Calculated properties

When As4 Be1 Mg1 Sn2 (space group I-4) is calculated with r2SCAN+rVV10, the density is 4.82 g/cm3, the E_compound − E_competing phases is 23 meV/atom and the cohesive energy is 3.41 eV/atom.